Simulation summary

- NaMoCl6 (P4_2/m): r2SCAN+U+rVV10 formation energy -1.18 eV/atom
- Pb2PoI2 (R-3m): r2SCAN+rVV10 electrons per atom (filled shells, Pb 6s) 2.0, band centre from the valence band top (filled shells, Pb 6s) -7.43 eV, electrons per atom (filled shells, Pb 6p) 1.7, electrons per atom (filled shells, Po 6p) 4.4, band centre from the valence band top (filled shells, Po 6p) -1.43 eV, electrons per atom (filled shells, I 5p) 5.2